First-principles data

Compound  System  Functional  Remark  Shortest bond from adsorbate Co to surface Si [Å]  Shortest bond from adsorbate Co to surface Co [Å]  Shortest bond from adsorbate C to surface Co [Å]  Shortest bond from adsorbate O to surface Co [Å]  Longest Co-C bond length within the adsorbate [Å]  Longest C-O bond length within the adsorbate [Å]
Co(CO)4 on CoSi2(111) with Si termination and an Co precoverage of 5.4 per nm²  supercell area of 1.12 nm²  rev-vdW-DF2  an adsorbed state may be short-lived; it may split as it lands  2.43  2.56  1.84  2.00  1.95  1.23